r²SCAN+rVV10 gives the non-polar Pbcn phase of HfO$_{2}$ with 3.12% of the cations replaced by Ba and 6.25% by Nb (fully relaxed, single Hf$_{29}$Nb$_{2}$BaO$_{64}$ SQS) a Nb effective coordination number of 5.7, a mean bond length around Nb of 2.009 angstrom, a Hf effective coordination number of 5.8, a mean bond length around Hf of 2.081 angstrom, a Ba effective coordination number of 6.7 and a mean bond length around Ba of 2.533 angstrom.